Calculated properties

formula  symmetry  functional  enthalpy of mixing ΔH_mix from the R-3m end members Cs4AsI and Rb4AsI [meV per atom]
As2CsI2Rb7  Pm  r2SCAN  6.119